{"compound": "V–Zr pair (neutral atoms, isolated)", "system": "lowest electronic state found, spin-unrestricted", "method": "scalar-relativistic MP2", "remark": "less sure, as one determinant describes the pair poorly; unlike r2SCAN's", "net unpaired electron count at an internuclear distance of 1.5 Å": 3}
{"compound": "Fe–In pair (neutral atoms, isolated)", "system": "lowest electronic state found, spin-unrestricted", "method": "scalar-relativistic Hartree-Fock", "remark": "unlike r2SCAN's", "net unpaired electron count at an internuclear distance of 0.9 Å": 5, "net unpaired electron count at an internuclear distance of 1.2 Å": 5, "net unpaired electron count at an internuclear distance of 1.3 Å": 7, "net unpaired electron count at an internuclear distance of 1.4 Å": 3, "net unpaired electron count at an internuclear distance of 1.6 Å": 7, "net unpaired electron count at an internuclear distance of 1.8 Å": 7}
{"compound": "isolated Pd⁰–Pd⁰ atom pair", "system": "lowest electronic state found, spin-unrestricted", "method": "scalar-relativistic r2SCAN", "net unpaired electron count at an internuclear distance of 0.35 Å": 4, "net unpaired electron count at an internuclear distance of 0.4 Å": 4, "net unpaired electron count at an internuclear distance of 0.45 Å": 6, "net unpaired electron count at an internuclear distance of 0.5 Å": 4, "net unpaired electron count at an internuclear distance of 0.7 Å": 0.00, "net unpaired electron count at an internuclear distance of 0.9 Å": 2}
{"compound": "Ca–Rh pair (neutral atoms, isolated)", "system": "lowest electronic state found, spin-unrestricted", "method": "scalar-relativistic r2SCAN", "net unpaired electron count at an internuclear distance of 2 Å": 1}
{"compound": "an isolated pair of neutral Ne and Mg atoms", "system": "lowest electronic state found, spin-unrestricted", "method": "scalar-relativistic r2SCAN", "net unpaired electron count at an internuclear distance of 1.5 Å": 0.00, "net unpaired electron count at an internuclear distance of 1.6 Å": 0.00, "net unpaired electron count at an internuclear distance of 1.8 Å": 0.00, "net unpaired electron count at an internuclear distance of 2 Å": 0.00, "net unpaired electron count at an internuclear distance of 2.2 Å": 0.00, "net unpaired electron count at an internuclear distance of 2.4 Å": 0.00}
{"compound": "an isolated pair of neutral Sc atoms", "system": "lowest electronic state found, spin-unrestricted", "method": "scalar-relativistic r2SCAN", "remark": "spin-contaminated, so the true ground state's may differ", "net unpaired electron count at an internuclear distance of 0.9 Å": 0.00}
{"compound": "I–Hf pair (neutral atoms, isolated)", "system": "lowest electronic state found, spin-unrestricted", "method": "scalar-relativistic r2SCAN", "net unpaired electron count at an internuclear distance of 1.8 Å": 1, "net unpaired electron count at an internuclear distance of 2 Å": 1, "net unpaired electron count at an internuclear distance of 2.2 Å": 1, "net unpaired electron count at an internuclear distance of 2.4 Å": 1}
{"compound": "an isolated pair of neutral Te and W atoms", "system": "lowest electronic state found, spin-unrestricted", "method": "scalar-relativistic MP2", "remark": "unlike r2SCAN's", "net unpaired electron count at an internuclear distance of 1.6 Å": 2, "net unpaired electron count at an internuclear distance of 1.8 Å": 2}
{"compound": "F–Nb pair (neutral atoms, isolated)", "system": "lowest electronic state found, spin-unrestricted", "method": "scalar-relativistic r2SCAN", "net unpaired electron count at an internuclear distance of 0.2 Å": 0.00, "net unpaired electron count at an internuclear distance of 0.25 Å": 0.00, "net unpaired electron count at an internuclear distance of 0.3 Å": 0.00, "net unpaired electron count at an internuclear distance of 0.35 Å": 0.00, "net unpaired electron count at an internuclear distance of 0.4 Å": 0.00, "net unpaired electron count at an internuclear distance of 0.45 Å": 0.00}
{"compound": "an isolated pair of neutral Se and Pd atoms", "system": "lowest electronic state found, spin-unrestricted", "method": "scalar-relativistic r2SCAN", "remark": "the basis may hold a barely bound electron too tightly; spin-contaminated, so the true ground state's may differ", "net unpaired electron count at an internuclear distance of 0.35 Å": 0.00}
{"compound": "an isolated pair of neutral B and Ne atoms", "system": "lowest electronic state found, spin-unrestricted", "method": "scalar-relativistic r2SCAN", "net unpaired electron count at an internuclear distance of 0.6 Å": 1, "net unpaired electron count at an internuclear distance of 0.7 Å": 1, "net unpaired electron count at an internuclear distance of 0.8 Å": 1, "net unpaired electron count at an internuclear distance of 0.9 Å": 1, "net unpaired electron count at an internuclear distance of 1 Å": 1, "net unpaired electron count at an internuclear distance of 1.1 Å": 1}
{"compound": "isolated atom of selenium", "system": "lowest spin-unrestricted state found", "method": "scalar-relativistic r2SCAN", "net number of unpaired spins": 2, "highest occupied orbital energy [eV]": -5.98}
{"compound": "Cd–Ba pair (neutral atoms, isolated)", "system": "lowest electronic state found, spin-unrestricted", "method": "scalar-relativistic PBE0", "remark": "unlike r2SCAN's", "net unpaired electron count at an internuclear distance of 0.6 Å": 2, "net unpaired electron count at an internuclear distance of 3.25 Å": 0.00}
{"compound": "an isolated pair of neutral Ta and Re atoms", "system": "lowest electronic state found, spin-unrestricted", "method": "scalar-relativistic r2SCAN", "remark": "spin-contaminated, so the true ground state's may differ", "net unpaired electron count at an internuclear distance of 1.4 Å": 0.00, "net unpaired electron count at an internuclear distance of 1.5 Å": 0.00, "net unpaired electron count at an internuclear distance of 2 Å": 0.00}
{"compound": "P–Xe pair (neutral atoms, isolated)", "system": "lowest electronic state found, spin-unrestricted", "method": "scalar-relativistic r2SCAN", "net unpaired electron count at an internuclear distance of 3.25 Å": 3, "net unpaired electron count at an internuclear distance of 3.5 Å": 3, "net unpaired electron count at an internuclear distance of 3.75 Å": 3}
{"compound": "Xe–Os pair (neutral atoms, isolated)", "system": "lowest electronic state found, spin-unrestricted", "method": "scalar-relativistic PBE0", "remark": "unlike r2SCAN's", "net unpaired electron count at an internuclear distance of 2.2 Å": 2}
{"compound": "an isolated pair of neutral Sr and W atoms", "system": "lowest electronic state found, spin-unrestricted", "method": "scalar-relativistic MP2", "remark": "unlike r2SCAN's", "net unpaired electron count at an internuclear distance of 1.5 Å": 2, "net unpaired electron count at an internuclear distance of 1.6 Å": 2, "net unpaired electron count at an internuclear distance of 1.8 Å": 2, "net unpaired electron count at an internuclear distance of 2 Å": 2, "net unpaired electron count at an internuclear distance of 2.4 Å": 6}
{"compound": "Mn–Hf pair (neutral atoms, isolated)", "system": "lowest electronic state found, spin-unrestricted", "method": "scalar-relativistic MP2", "remark": "unlike r2SCAN's", "net unpaired electron count at an internuclear distance of 0.4 Å": 1}
{"compound": "an isolated pair of neutral Rh and Re atoms", "system": "lowest electronic state found, spin-unrestricted", "method": "scalar-relativistic MP2", "remark": "unlike r2SCAN's", "net unpaired electron count at an internuclear distance of 1.8 Å": 2}
{"compound": "isolated Cu⁰–Cu⁰ atom pair", "system": "lowest electronic state found, spin-unrestricted", "method": "scalar-relativistic MP2", "remark": "less sure, as one determinant describes the pair poorly; unlike r2SCAN's", "net unpaired electron count at an internuclear distance of 1.2 Å": 2}
{"compound": "Ge–Ta pair (neutral atoms, isolated)", "system": "lowest electronic state found, spin-unrestricted", "method": "scalar-relativistic r2SCAN", "net unpaired electron count at an internuclear distance of 0.8 Å": 1, "net unpaired electron count at an internuclear distance of 0.9 Å": 1, "net unpaired electron count at an internuclear distance of 1 Å": 3, "net unpaired electron count at an internuclear distance of 1.1 Å": 3, "net unpaired electron count at an internuclear distance of 1.2 Å": 3, "net unpaired electron count at an internuclear distance of 1.3 Å": 3}
{"compound": "B–Tc pair (neutral atoms, isolated)", "system": "lowest electronic state found, spin-unrestricted", "method": "scalar-relativistic r2SCAN", "net unpaired electron count at an internuclear distance of 0.125 Å": 0.00, "net unpaired electron count at an internuclear distance of 0.15 Å": 0.00, "net unpaired electron count at an internuclear distance of 0.2 Å": 0.00, "net unpaired electron count at an internuclear distance of 0.25 Å": 0.00, "net unpaired electron count at an internuclear distance of 0.3 Å": 0.00, "net unpaired electron count at an internuclear distance of 0.35 Å": 0.00}
{"compound": "F–Sc pair (neutral atoms, isolated)", "system": "lowest electronic state found, spin-unrestricted", "method": "scalar-relativistic MP2", "remark": "unlike r2SCAN's", "net unpaired electron count at an internuclear distance of 0.4 Å": 0.00, "net unpaired electron count at an internuclear distance of 0.9 Å": 0.00, "net unpaired electron count at an internuclear distance of 1 Å": 0.00}
{"compound": "Mg–In pair (neutral atoms, isolated)", "system": "lowest electronic state found, spin-unrestricted", "method": "scalar-relativistic CCSD(T)", "remark": "unlike r2SCAN's", "net unpaired electron count at an internuclear distance of 1.8 Å": 1}